Calculated properties

Rh2O3(II)-type Ga2O3, [001] axis strained uniaxially by -2% / DFT-LDA / computed smallest direct gap 2.713 eV [experimental value: unstrained Ga2O3 (β, C2/m): smallest direct gap = 4.9 eV (ARPES)]
Cd2HgSeTe2 (Imm2) / r2SCAN meta-GGA / electron effective mass 0.04 m_e
CuSnSb2 (Cmmm) / HSE06 hybrid DFT / bulk modulus 63 GPa
Fr2CsK3Cl6 (C2/m) / HSE06 hybrid DFT / computed band gap 5.91 eV